Calculated properties

low-density a-InGaZnO<sub>4</sub> model with ρ = 5.53 g·cm⁻³, O atom (bonded to 2 Ga and 1 Zn; 2.88 Å from the defect) at interstitial H (charge -1; as H on metal; nearest metals Zn at 1.7 Å, In at 1.9 Å, Ga at 3.1 Å, Ga at 3.4 Å and Zn at 3.4 Å) | r²SCAN (remark: not checked against measurements; a learned potential made the glass; usually not the lowest form at this charge; without the cell's charged background, about 0.2 eV higher per unit of positive charge; with the core hole its sign may differ) | O 1s binding energy shift in the initial-state approximation, relative to the O mean in the pristine film: 0.18 eV | initial-state O 1s core-level shift (CLS) from the same atom's binding energy in the pristine structure: -0.04 eV